Calculated properties

## InGaZnO4 (amorphous, quench rate = 270 K/ps), Ga atom (bonded to 4 O at 1.84 to 1.89 Å) (the higher in coupling of 2 such), undefected host, quenched structure no. 1
r²SCAN results
remark: such values missed their lab check; a learned potential made the glass
⁷¹Ga NMR quadrupolar coupling parameter C_Q: 13.8 MHz
asymmetry η_Q of the quadrupole coupling tensor: 0.30